Calculated properties

With DFT-LDA, we obtain for C substituting for B (site 2 of 3) in MoB2 (space group P63/mmc) (12.5% C) a density of states within about 0.4 eV of the Fermi energy of 0.376 states/eV per atom.
Calculations on B4SbP3 (space group P-43m) with DFT-LDA yield a mass per unit volume of 4.221 g/cm^3, an average distance from each atom to its closest neighbor of 2.001 Å, a unit-cell parameter a of 4.664 Å, an average distance from Sb to its 4 nearest neighbors of 2.150 Å and an average distance from P to its 4 nearest neighbors of 1.980 Å.
When Sb2Se3 (Pnma) is measured, the band gap is 1.2 eV (300 K). With HSE06@PBE, we obtain for Sb2Se3 (space group Pnma) a calculated energy gap of 1.19 eV.
With GGA-PBEsol, we obtain for the (110) surface of half-Heusler ScPdSb (space group F-43m) (8.9 Å film) an E_vac − E_CBM of 3.79 eV.
With GGA-PBEsol, we obtain for a (11-20)-oriented CdHfO3 surface (space group R3c) (thickness t = 8.3 Å) an E_vac − E_CBM of 4.12 eV.
Calculations on an ultrathin sheet of Hf2SnO6 with GGA-PBEsol yield an ionization energy of 8.07 eV.
Calculations on a Bi atom occupying a W lattice site in ordered W0.5Mo0.5Te2 (space group P-6m2) (doped at 1 in 4, biaxially strained by -1.6% in the (0001) plane) with rev-vdW-DF2 (remark: doubtful) yield a ΔE_sub of 2.66 eV.
Calculations on a (10-11)-oriented Ag4Al surface (space group R-3m) (thickness t = 10.0 Å) with r²SCAN yield an E_vac − EF of 4.11 eV.
Calculations on a (110)-oriented CuAu-type NaBi surface (thickness t = 14.4 Å) with r²SCAN (remark: doubtful: it includes the strain energy of another functional's geometry) yield a surface formation energy of 0.29 J m-2.
Calculations on Sr2HfZrO6 (space group P4/mmm) with PET-MAD-S 1.6 (machine-learned potential) yield a volume per atom of 14.1 Å³/atom.
With GGA-PBE, we obtain for a P atom occupying a Si lattice site (site 2 of 4) in MoSi2C3 (space group P3m1) (1 out of 16) a density of states within about 0.4 eV of the Fermi energy of 0.256 states/eV per atom.
Calculations on BaPbN2C2S2Cl2 (space group Pm) with HSE yield a calculated energy gap of 3.82 eV.
With r2SCAN+D3(BJ), we obtain for a (100)-oriented Ti3MoSi2C6 surface (space group C2) (thickness t = 4.8 Å) (remark: doubtful: it includes the strain energy of another functional's geometry) a surface formation energy of 1.87 J m-2.
Calculations on a Zn atom occupying a Tl lattice site in MgTlH3 (space group Pm-3m) (1 out of 8) with DFT-LDA (remark: doubtful) yield a cell spin magnetic moment of 0.405 μ_B and a largest atomic spin magnetic moment of 0.117 μ_B.
Calculations on Pb substituting for Bi in BiVS4 (space group P-6m2) (1 in 4) with DFT-LDA (remark: doubtful: it includes the strain energy of another functional's geometry) yield a ΔE_sub of -0.39 eV.
With GGA-PBE, we obtain for the (11-20) surface of YScInN3 (space group P3m1) (6.7 Å film) an ionization energy of 3.81 eV.
With optB86b-vdW, we obtain for a slab cut parallel to the (001) plane of Mo2Fe (thickness ≈ 13 Å, indexed as {110} in the underlying cubic cell, Re substituted for the outermost Mo) a density of states within about 0.2 eV of the Fermi energy of 1.035 states/eV per atom, a spin polarization around the Fermi energy of -2.46 % and a largest atomic spin magnetic moment of 2.230 μ_B.
With r²SCAN, we obtain for a (10-10)-oriented PbSi5C6 surface (space group P31m) (thickness t = 14.4 Å) (remark: doubtful: it includes the strain energy of another functional's geometry) a surface formation energy of 2.50 J m-2.
With GGA-PBEsol, we obtain for HfVTi2Si8 (space group Cm) a mass per unit volume of 5.393 g/cm^3, an average distance from each atom to its closest neighbor of 2.485 Å, a unit-cell parameter a of 15.22 Å, a lattice parameter b of 3.528 Å, a lattice parameter c of 7.138 Å and a ∠(a, c) of the conventional cell of 118.0 degrees.
Calculations on an ultrathin sheet of 1T-GeI2 (2-layer slab) with rev-vdW-DF2 yield an average distance from each atom to its closest neighbor of 3.017 Å, a distance between the outermost atomic planes of 10.40 Å and an average interlayer distance d of 6.871 Å.
Calculations on a (11-20)-oriented MgHgZnS3 surface (space group P3m1) (thickness t = 6.0 Å) with revPBE yield an E_vac − E_CBM of 3.76 eV.
Calculations on a (001)-oriented TiTa2N3 surface (space group I4/mmm) (thickness t = 6.5 Å) with vdW-DF-cx (remark: doubtful: it includes the strain energy of another functional's geometry) yield a surface formation energy of 1.77 J m-2.
Calculations on the (10-10) surface of NiCuSb2 (space group P-3m1) (10.5 Å film) with GGA-PBEsol yield a surface formation energy of 0.87 J m-2.
Experimentally, Bi2Te3 (R-3m) has an ionisation energy of 5.3 eV (photoemission threshold). Calculations on an ultrathin sheet of Bi2Te3 (space group R-3m) (layer count 1) with PBE0@PBE yield an ionization energy of 5.97 eV.
With GGA-PBEsol, we obtain for a (11-20)-oriented Li3AgPCl surface (space group R3m) (thickness t = 10.6 Å) an average distance from each atom to its closest neighbor of 2.394 Å, a z_max − z_min of the slab's atomic positions of 9.892 Å and a shortest interatomic distance of 2.318 Å.
With GGA-PBE, we obtain for the (101) surface of Co2B (space group I4/mcm) (6.5 Å film) an E_vac − EF of 4.68 eV.
With r²SCAN, we obtain for a neutral Zr monovacancy (site 2 of 2) in Zr4CrN5 (space group Immm) (30 atoms per supercell, pure elements as reference) (remark: doubtful: it includes the strain energy of another functional's geometry) a ΔEf of 3.25 eV.
Calculations on Hf3W3C5 (space group Cm) with r²SCAN yield a density of states within about 0.4 eV of the Fermi energy of 0.343 states/eV per atom.
Calculations on a (100)-oriented orthorhombic perovskite MgGeO3 surface (thickness t = 10.3 Å) with DFT-LDA (remark: doubtful: it includes the strain energy of another functional's geometry) yield a surface formation energy of 1.67 J m-2.
Calculations on a slab cut parallel to the (110) plane of SiS2 (~10 Å thick) with GGA-PBEsol yield a calculated energy gap of 2.42 eV.
Calculations on a (001)-oriented SrPtSi surface (space group P213) (thickness t = 9.7 Å) with WC (remark: doubtful: it includes the strain energy of another functional's geometry) yield a surface formation energy of 1.39 J m-2.
Calculations on a (110)-oriented Pd2Ni3 surface (space group I4/mmm) (thickness t = 5.7 Å) with GGA-PBE yield a surface formation energy of 1.75 J m-2.